First-principles data

| formula | symmetry | theory | remark | maximum zone-center phonon frequency (no LO-TO splitting) [cm-1] |
|---|---|---|---|---|
| Ba3TiO5 | I4/mcm | r²SCAN0 | without LO-TO splitting | 805 |
| Lu2Mo3O12 | #60 | HSE06 | without LO-TO splitting | 1021 |
| BaCaTe4 | #125 | HSE06 | without LO-TO splitting | 194 |
| BaIn2Sb4 | #62 | r2SCAN | without LO-TO splitting | 180 |